First-principles data

trigonal Ge3SiSn2 (space group P3m1, No. 156); PET-OMAD-S (machine-learned potential) (remark: without LO-TO splitting); ω_max(Γ): 339 cm-1